r2SCAN gives zirconium incorporated on the ruthenium sublattice in RuTi (Pm-3m, no. 221) a Bader charge on Zr of 0.56 e, a local magnetic moment on Zr of 0.54 μ_B, a relaxation volume of 8.3 Å3, a shortest Zr-Ti interatomic distance of 2.72 Å and a shortest Zr-Ru interatomic distance of 3.10 Å. r2SCAN on r2SCAN+rVV10 geometries gives a Zr atom (bonded to 4 N) of intact adsorbed Zr(NEtMe)4 on bare Mo(110) slab (θ = 0.65 nm⁻²) an initial-state Bader charge of Zr (no core hole) of 2.12 e, a Bader charge on Zr in the core-hole state, including the charge of the hole of 1.76 e and an adsorbate's uptake of Bader electrons in response to core ionisation (overstates the charge transfer) of 1.11.